When a Si atom (bonded to 2 H, and to 2 Si of the surface) of intact adsorbed SiH2 on p(2×2) asymmetric-dimer reconstruction of clean Si(100) (coverage 0.85 per nm²) is calculated with HSE06 ΔSCF on r2SCAN+rVV10 geometries (remark: its lab check passed, but had no case like this), the Si 2p3/2 core ionization energy (relative to the vacuum level of the surface with no adsorbate, calibrated using one experimental peak) is 104.80 eV and the Si 2p3/2 binding energy shift relative to the substrate peak is 0.51 eV.